Formula	Symmetry	System	Method	Remark	Result
ordered Hf₀.₇₅Ti₀.₂₅O₂ (001)	I4̄2m	-	band alignment (HSE06, as a correction to r2SCAN)	about 0.6 eV less on a face of like energy	barrier for holes from GaAs by HSE06 3.50 eV
KBaBiWO6	F-43m	(100) surface, against: GaAs	band alignment (HSE06, as a correction to r2SCAN+rVV10)	about 1.9 eV more on a face of like energy; a learned potential puts a cut that couldn't be used 0.07 J/m² lower; the crystal distorts in a learned potential	barrier for holes from GaAs by HSE06 -1.29 eV; limiting barrier from GaAs by HSE06 -1.29 eV